Simulation summary

compound, symmetry, case, measured, method, remark, mean electron effective mass [electron masses]
lithium hexafluorostannate, P-31m, -0.5% [11-20] uniaxial strain, -, DFT (PBEsol), -, 0.79
RuIn3, P42/mnm, -1.5% uniaxial strain along [110], -, DFT (PBE), doubtful: the gap is so narrow that the bands may be inverted, 0.78
γ-germanium nitride, Fd-3m, -, -, DFT (PBE), -, 0.18
Sb2AsPO10, C2, -2.25% [001] uniaxial strain, -, DFT (PBE), -, 0.54
willemite-II silicon nitride, -, -, "Si3N4 (amorphous): electron mass = 0.5 m_e (film, approximate value)", DFT (PBEsol), -, 0.76
Sr3BaHF7, Amm2, -, -, revPBE+D3(BJ), -, 1.73
GaAlO3, I4/mcm, -, -, DFT (PBEsol), -, 0.16
MgZn5O6, P3m1, biaxially strained by -0.8% in the (10-10) plane, -, DFT (PBE), doubtful: the differences between the cells may be largely numerical noise or rounding, 0.18